DFT results

With HSE, we obtain for the Sr(Hf)–S(O) center in baddeleyite-type hafnium oxide (remark: S_O–Sr_Hf(+4) may not be converged) a metastable ε(4+/3+) − E_v of 2.18 eV and a metastable E_c − ε(4+/3+) of 3.50 eV.
Calculations on W(Hf) in ordered Hf0.5Zr0.5O2 (Pc) (ordered mixed crystal) with r²SCAN (remark: some electrons of W_Hf(-3) may be the host's own) yield a metastable ε(2-/3-) − E_v of 4.12 eV.
Calculations on the C(P)–Be(In) center in indium phosphide with r²SCAN yield a metastable ε(2+/+) − E_v of -0.02 eV.
Calculations on the Ga(i)–B(Ga) center in gallium nitride with HSE yield a metastable ε(2+/+) − E_v of 1.19 eV and a metastable E_c − ε(2+/+) of 2.01 eV.
Calculations on the Vac(Ti)–Nb(Ti) center in anatase (titanium dioxide) with HSE yield a metastable ε(-/2-) − E_v of 2.12 eV, a metastable E_c − ε(-/2-) of 1.53 eV, a metastable ε(2-/3-) − E_v of 1.06 eV and a metastable E_c − ε(2-/3-) of 2.59 eV.
Calculations on the Vac(Zr)–Si(Zr) center in m-zirconia with HSE (remark: the host may rearrange around Si_Zr–v_Zr(0)) yield a metastable ε(0/-) − E_v of 1.80 eV and a metastable E_c − ε(0/-) of 3.41 eV.
Calculations on the O(i)–Ge(La) center in A-lanthanum oxide with r²SCAN yield a metastable ε(+/0) − E_v of 1.26 eV, a metastable ε(0/-) − E_v of 0.61 eV and a metastable ε(-/2-) − E_v of 3.85 eV.
With HSE, we obtain for the O(i)–Mo(In) center in bixbyite indium oxide (Ia-3) a metastable ε(3+/2+) − E_v of 1.46 eV, a metastable E_c − ε(3+/2+) of 1.15 eV, a metastable ε(2+/+) − E_v of 0.89 eV and a metastable E_c − ε(2+/+) of 1.71 eV.
Calculations on the H(i)–N(O) center in theta-alumina with r²SCAN yield a metastable ε(2+/+) − E_v of -0.07 eV, a metastable ε(+/0) − E_v of -0.25 eV and a metastable ε(-/2-) − E_v of 3.93 eV.
Calculations on the H(i)–Hf(Si) center in α-quartz silica with HSE yield a metastable ε(+/0) − E_v of 5.70 eV, a metastable E_c − ε(+/0) of 2.09 eV, a metastable ε(0/-) − E_v of 4.04 eV and a metastable E_c − ε(0/-) of 3.74 eV.
Calculations on the Ge(Si)–F(C) center in 4H-silicon carbide with HSE yield a metastable ε(3+/2+) − E_v of 1.03 eV, a metastable E_c − ε(3+/2+) of 2.12 eV, a metastable ε(2+/+) − E_v of 0.82 eV and a metastable E_c − ε(2+/+) of 2.32 eV.
With HSE, we obtain for the Vac(Si)–Ti(Hf) center in hafnon (hafnium silicate) (remark: Ti_Hf–v_Si can rearrange into a lower defect) a metastable ε(-/2-) − E_v of 3.19 eV, a metastable E_c − ε(-/2-) of 4.05 eV, a metastable ε(2-/3-) − E_v of 2.63 eV and a metastable E_c − ε(2-/3-) of 4.61 eV.
Calculations on the Vac(In)–Sn(Ga) center in IGZO (P2/m) (ordered mixed crystal) with r²SCAN (remark: Sn_Ga–v_In(0) can rearrange into a lower defect; Sn_Ga–v_In(-1) can rearrange into a lower defect; Sn_Ga–v_In can rearrange into a lower defect) yield a metastable ε(0/-) − E_v of 0.21 eV.
Calculations on the Si(Ga)–N(O) center in β-gallium oxide (C2/m) with r²SCAN yield a metastable ε(4+/3+) − E_v of -0.01 eV.
With HSE, we obtain for the Vac(Te)–N(Te) center in zinc telluride (remark: the host may rearrange around N_Te–v_Te(-1); N_Te–v_Te can rearrange into a lower defect) a metastable ε(0/-) − E_v of 0.80 eV and a metastable E_c − ε(0/-) of 1.44 eV.
Calculations on O(N) in β-silicon nitride (P63/m) with HSE (remark: the host may rearrange around O_N(-3); some electrons of O_N(-3) may be the host's own) yield a metastable ε(2-/3-) − E_v of 4.42 eV and a metastable E_c − ε(2-/3-) of 1.36 eV.
Calculations on N on Se's site next to N on Se's site in zinc-blende ZnSe (F-43m) with HSE (remark: the host may rearrange around N_Se–N_Se(+2)) yield a metastable ε(2+/+) − E_v of 1.47 eV and a metastable E_c − ε(2+/+) of 0.95 eV.